Calculated properties

Within SevenNet-0 (machine-learned potential), AlCoMoNi in Pmmm is found to have a cell volume per atom of 12.8 Å³ per atom.
Ca2SnF8 in C2/m was studied in r2SCAN, where its cell volume per atom equals 13.8 Å³ per atom.
Within PBEsol, AgTlSe2 in R-3m is found to have an E_form of -0.15 eV per atom.
Within PET-OMat-S (machine-learned potential), D022-Mn3Ga (uniaxial [001] strain of +1%) (remark: without LO-TO splitting) is found to have a highest optical phonon frequency at Γ of 260 1/cm.